First-principles data

We ran r2SCAN with spin-orbit coupling on BiIn2PtBa2As2 in P3m1 and found that its average spin splitting at the Fermi level (r2SCAN) is 159 meV.